Crystal  Symmetry  System  Functional  Remark  Smallest-magnitude principal value of the ²⁷Al hyperfine tensor [MHz]  Intermediate-magnitude principal value of the ²⁷Al hyperfine tensor [MHz]  Largest-magnitude principal value of the ²⁷Al hyperfine tensor [MHz]
theta-Al2O3  C2/m  vacancy of Al next to interstitial H, charge -1, spin 1/2, on the Al site with 4 O at a mean 1.77 Å, about Cs symmetry, nucleus: Al with 4 O at 1.73 to 1.79 Å, 3.19 Å from the atom with the most spin  HSE  the isotropic part lacks core polarization  0.76  -1.01  -1.04
wurtzite AlN  P63mc, no. 186  Zn-Ge pair (ZnAl–GeAl), charge +1, spin 1/2, about C1 symmetry, nucleus: Al with 4 N at 1.87 to 1.90 Å, 1.9 Å from the atom with the most spin, the higher in isotropic coupling's size of 2 such  HSE  the isotropic part lacks core polarization  -22.2  -24.8  -25.5